{"formula": "Al2Ga2InAs5", "sg": "Cm", "xc": "GGA-PBE", "volume [Å³/atom]": 24.8}